First-principles data

Crystal & Space group & Case & Theory & Remark & Result \\
\hline
ScRu2 & P63/mmc & - & r2SCAN+SOC + Boltzmann transport & the same calculation in r2SCAN missed its lab check; the mean free path is too short for Boltzmann transport to be reliable & electrical resistivity due to phonon scattering at 373 K, current along a 110 μΩ cm; electron-phonon resistivity at 373 K along [001] 63.2 μΩ cm; orientationally averaged phonon-limited resistivity at 373 K 88.1 μΩ cm \\
tetragonal zirconium trialuminide & - & Al3Zr-type structure & RPBE + Boltzmann transport & the same calculation in r2SCAN missed its lab check & electrical resistivity due to phonon scattering at 373 K, current along a 11.9 μΩ cm; electron-phonon resistivity at 373 K along [001] 24.3 μΩ cm; orientationally averaged phonon-limited resistivity at 373 K 14.4 μΩ cm \\
hafnium lead carbide MAX phase & - & - & PBEsol + Boltzmann transport & the same calculation in r2SCAN missed its lab check & electrical resistivity due to phonon scattering at 373 K, current along a 15.2 μΩ cm; electron-phonon resistivity at 373 K along [001] 55.9 μΩ cm; orientationally averaged phonon-limited resistivity at 373 K 20.1 μΩ cm \\
ZrSi2-type hafnium disilicide & - & - & r2SCAN+SOC + Boltzmann transport & the same calculation in r2SCAN missed its lab check & electrical resistivity due to phonon scattering at 373 K, current along a 20.2 μΩ cm; ρ_b(373 K), phonon-limited 52.7 μΩ cm; electron-phonon resistivity at 373 K along [001] 16.5 μΩ cm; orientationally averaged phonon-limited resistivity at 373 K 23.2 μΩ cm \\
hcp magnesium metal & - & - & RPBE + Boltzmann transport & - & electrical resistivity due to phonon scattering at 373 K, current along a 5.56 μΩ cm; electron-phonon resistivity at 373 K along [001] 4.66 μΩ cm; orientationally averaged phonon-limited resistivity at 373 K 5.22 μΩ cm \\
CaCu5-type YCu5 & P6/mmm, no. 191 & - & r2SCAN+SOC + Boltzmann transport & the same calculation in r2SCAN missed its lab check & electrical resistivity due to phonon scattering at 373 K, current along a 15.7 μΩ cm; electron-phonon resistivity at 373 K along [001] 7.16 μΩ cm; orientationally averaged phonon-limited resistivity at 373 K 11.2 μΩ cm \\
YCo2B2 & I4/mmm, no. 139 & - & RPBE + Boltzmann transport & the same calculation in r2SCAN missed its lab check & electrical resistivity due to phonon scattering at 373 K, current along a 20.8 μΩ cm; electron-phonon resistivity at 373 K along [001] 13.0 μΩ cm; orientationally averaged phonon-limited resistivity at 373 K 17.3 μΩ cm \\
ThCr2Si2-type ScCo2Si2 & - & - & r2SCAN + Boltzmann transport & this method missed its lab check & electrical resistivity due to phonon scattering at 373 K, current along a 24.8 μΩ cm; electron-phonon resistivity at 373 K along [001] 11.9 μΩ cm; orientationally averaged phonon-limited resistivity at 373 K 18.2 μΩ cm \\
tetragonal pentamolybdenum trisilicide & I4/mcm, no. 140 & - & r2SCAN+SOC + Boltzmann transport & the same calculation in r2SCAN missed its lab check; the mean free path is too short for Boltzmann transport to be reliable & electrical resistivity due to phonon scattering at 373 K, current along a 53.9 μΩ cm; electron-phonon resistivity at 373 K along [001] 64.6 μΩ cm; orientationally averaged phonon-limited resistivity at 373 K 57.0 μΩ cm \\
Ni3Sn & Pmmn, no. 59 & a < b setting & r2SCAN + Boltzmann transport & this method missed its lab check & electrical resistivity due to phonon scattering at 373 K, current along a 8.90 μΩ cm; ρ_b(373 K), phonon-limited 12.1 μΩ cm; electron-phonon resistivity at 373 K along [001] 9.72 μΩ cm; orientationally averaged phonon-limited resistivity at 373 K 10.1 μΩ cm \\
SrPd5 & P6/mmm & - & PBEsol + Boltzmann transport & the same calculation in r2SCAN missed its lab check & electrical resistivity due to phonon scattering at 373 K, current along a 25.4 μΩ cm; electron-phonon resistivity at 373 K along [001] 19.1 μΩ cm; orientationally averaged phonon-limited resistivity at 373 K 22.9 μΩ cm \\
LuNi2Ge2 & I4/mmm & - & RPBE + Boltzmann transport & the same calculation in r2SCAN missed its lab check & electrical resistivity due to phonon scattering at 373 K, current along a 42.4 μΩ cm; electron-phonon resistivity at 373 K along [001] 21.5 μΩ cm; orientationally averaged phonon-limited resistivity at 373 K 32.0 μΩ cm \\
NiAs-type nickel bismuthide & - & - & RPBE + Boltzmann transport & the same calculation in r2SCAN missed its lab check & electrical resistivity due to phonon scattering at 373 K, current along a 12.8 μΩ cm; electron-phonon resistivity at 373 K along [001] 18.8 μΩ cm; orientationally averaged phonon-limited resistivity at 373 K 14.3 μΩ cm \\
MoNi3 & Pmmn & with the a axis shorter than b & r2SCAN+SOC + Boltzmann transport & the same calculation in r2SCAN missed its lab check & electrical resistivity due to phonon scattering at 373 K, current along a 62.9 μΩ cm; ρ_b(373 K), phonon-limited 13.1 μΩ cm; electron-phonon resistivity at 373 K along [001] 81.3 μΩ cm; orientationally averaged phonon-limited resistivity at 373 K 28.7 μΩ cm \\
Al8Mo3 & C2/m, no. 12 & - & RPBE + Boltzmann transport & the same calculation in r2SCAN missed its lab check; it has a gap in HSE06, so may be no metal & electron–phonon-limited resistivity ρ_xx(373 K) along a 233 μΩ cm; yy component of the phonon-limited resistivity tensor at T = 373 K, b direction 468 μΩ cm; intrinsic (phonon) electrical resistivity ρ_zz at 373 K 248 μΩ cm; off-diagonal xz component of the phonon-limited resistivity tensor at 373 K -64.4 μΩ cm; orientationally averaged phonon-limited resistivity at 373 K 270 μΩ cm \\
SrNi2Ge & P63/mmc & - & r2SCAN+SOC + Boltzmann transport & the same calculation in r2SCAN missed its lab check & electrical resistivity due to phonon scattering at 373 K, current along a 10.4 μΩ cm; electron-phonon resistivity at 373 K along [001] 156 μΩ cm; orientationally averaged phonon-limited resistivity at 373 K 15.1 μΩ cm \\
RhSi & Pnma & - & r2SCAN+SOC + Boltzmann transport & the same calculation in r2SCAN missed its lab check & electrical resistivity due to phonon scattering at 373 K, current along a 322 μΩ cm; ρ_b(373 K), phonon-limited 33.4 μΩ cm; electron-phonon resistivity at 373 K along [001] 89.1 μΩ cm; orientationally averaged phonon-limited resistivity at 373 K 67.7 μΩ cm \\
Pt2CuIn & P4/mmm & - & r2SCAN+SOC + Boltzmann transport & the same calculation in r2SCAN missed its lab check & electrical resistivity due to phonon scattering at 373 K, current along a 12.9 μΩ cm; electron-phonon resistivity at 373 K along [001] 7.49 μΩ cm; orientationally averaged phonon-limited resistivity at 373 K 10.4 μΩ cm \\
ScNi2Si2 & I4/mmm, no. 139 & - & PBEsol + Boltzmann transport & the same calculation in r2SCAN missed its lab check & electrical resistivity due to phonon scattering at 373 K, current along a 25.6 μΩ cm; electron-phonon resistivity at 373 K along [001] 13.7 μΩ cm; orientationally averaged phonon-limited resistivity at 373 K 19.9 μΩ cm \\
ordered PtCd0.5Zn0.5 & P4/mmm, no. 123 & - & PBEsol + Boltzmann transport & the same calculation in r2SCAN missed its lab check & electrical resistivity due to phonon scattering at 373 K, current along a 4.71 μΩ cm; electron-phonon resistivity at 373 K along [001] 3.23 μΩ cm; orientationally averaged phonon-limited resistivity at 373 K 4.09 μΩ cm \\
AlB2-type ScB2 & P6/mmm & - & r2SCAN + Boltzmann transport & this method missed its lab check & electrical resistivity due to phonon scattering at 373 K, current along a 12.2 μΩ cm; electron-phonon resistivity at 373 K along [001] 13.8 μΩ cm; orientationally averaged phonon-limited resistivity at 373 K 12.7 μΩ cm \\
Cu2Sb & P4/nmm & - & PBEsol + Boltzmann transport & the same calculation in r2SCAN missed its lab check & electrical resistivity due to phonon scattering at 373 K, current along a 10.8 μΩ cm; electron-phonon resistivity at 373 K along [001] 12.9 μΩ cm; orientationally averaged phonon-limited resistivity at 373 K 11.4 μΩ cm \\
scandium digermanide & Cmcm, no. 63 & - & r2SCAN + Boltzmann transport & this method missed its lab check & electrical resistivity due to phonon scattering at 373 K, current along a 24.7 μΩ cm; ρ_b(373 K), phonon-limited 40.8 μΩ cm; electron-phonon resistivity at 373 K along [001] 17.2 μΩ cm; orientationally averaged phonon-limited resistivity at 373 K 24.4 μΩ cm \\
Ta2N & P-3m1 & - & r2SCAN + Boltzmann transport & this method missed its lab check & electrical resistivity due to phonon scattering at 373 K, current along a 29.4 μΩ cm; electron-phonon resistivity at 373 K along [001] 16.7 μΩ cm; orientationally averaged phonon-limited resistivity at 373 K 23.4 μΩ cm \\
NiCuSb2 & P-3m1, no. 164 & - & r2SCAN + Boltzmann transport & this method missed its lab check & electrical resistivity due to phonon scattering at 373 K, current along a 10.1 μΩ cm; electron-phonon resistivity at 373 K along [001] 17.4 μΩ cm; orientationally averaged phonon-limited resistivity at 373 K 11.8 μΩ cm \\